Computed values

Task: estimate the HSE06 result for N on Se's site in BaAg2SnSe4 in I222.
Answer: transition level above valence band (0/-1) 0.03 eV and transition level below conduction band (0/-1) 0.83 eV